Simulation summary

w-ZnO:Sr with Sr at 4.17% of cation sites, stress-free, one quasi-random Zn46Sr2O48 cell, single domain
functional: LDA
remark: not checked against measurements
piezoelectric constant e33: 1.35 C/m²
piezoelectric constant e31: -0.66 C/m²
piezoelectric constant e15: -0.53 C/m²
e31,f: -1.40 C/m²

Al-substituted polar orthorhombic Hf₀.₅Zr₀.₅O₂ with Al on 6.25% of cation sites and 1.56% of the O sites vacant to compensate it, (111) film at 0% biaxial strain, one quasi-random Hf15Zr15Al2O63 cell, single domain, axis 1 the long one and 3 along the polarization as counted from fluorite
functional: LDA
remark: not checked against measurements
piezoelectric constant e33: -1.47 C/m²
piezoelectric constant e31: -1.17 C/m²
piezoelectric constant e32: -1.49 C/m²
piezoelectric constant e15: -0.21 C/m²
piezoelectric constant e24: 0.94 C/m²

wurtzite AlN in which Mg replaces 8.33% of the cations and O replaces 8.33% of the anions, stress-free, one quasi-random Al44Mg4N44O4 cell, single domain
functional: r2SCAN
remark: not checked against measurements
piezoelectric constant e33: 1.55 C/m²
piezoelectric constant e31: -0.61 C/m²
piezoelectric constant e15: -0.31 C/m²
e31,f: -1.08 C/m²

polar orthorhombic (Pca21) HfO₂, (001) film at -2% biaxial strain, single domain, axis 1 the long one and 3 along the polarization as counted from fluorite
functional: PBEsol
remark: not checked against measurements
piezoelectric constant e33: -0.75 C/m²
piezoelectric constant e31: -0.89 C/m²
piezoelectric constant e32: -1.43 C/m²
piezoelectric constant e15: -0.03 C/m²
piezoelectric constant e24: 0.82 C/m²

w-AlN:Sc with Sc at 8.33% of cation sites, (0001) film at -2% biaxial strain, one quasi-random Al44Sc4N48 cell, single domain
functional: r²SCAN+rVV10
remark: not checked against measurements
piezoelectric constant e33: 1.31 C/m²
piezoelectric constant e31: -0.74 C/m²
piezoelectric constant e15: -0.45 C/m²
e31,f: -1.15 C/m²

polar orthorhombic (Pca21) Hf₀.₅Zr₀.₅O₂, (111) film at -3% biaxial strain, one quasi-random Hf16Zr16O64 cell, single domain, axis 1 the long one and 3 along the polarization as counted from fluorite
functional: r²SCAN+rVV10
remark: not checked against measurements
piezoelectric constant e33: -2.35 C/m²
piezoelectric constant e31: -1.15 C/m²
piezoelectric constant e32: -1.92 C/m²
piezoelectric constant e15: -0.12 C/m²
piezoelectric constant e24: 0.76 C/m²

Sc-substituted polar orthorhombic Hf₀.₅Zr₀.₅O₂ with Sc on 12.5% of cation sites and 3.12% of the O sites vacant to compensate it, (001) film at 0% biaxial strain, one quasi-random Hf14Zr14Sc4O62 cell, single domain, axis 1 the long one and 3 along the polarization as counted from fluorite
functional: LDA
remark: not checked against measurements; the polar phase is strongly distorted; functionals disagree widely
piezoelectric constant e33: -0.07 C/m²

ZrO₂:Ge in the polar orthorhombic phase at 12.5% cation substitution, the dopants filling adjacent (100) cation planes in turn, stress-free, Zr28Ge4O64 cell, single domain, axis 1 the long one and 3 along the polarization as counted from fluorite
functional: LDA
remark: not checked against measurements
piezoelectric constant e33: -1.78 C/m²
piezoelectric constant e31: -1.04 C/m²
piezoelectric constant e32: -1.79 C/m²
piezoelectric constant e15: -0.15 C/m²
piezoelectric constant e24: 0.81 C/m²